r2SCAN+rVV10 gives the Sb3Y5 (10-10) surface (P63/mcm, hexagonal) a γ_surf of 1.12 J/m². r2SCAN predicts that T2-phase B2GeTa5 has a modulus of rigidity (G) of 168 GPa and a Young's modulus of 412 GPa.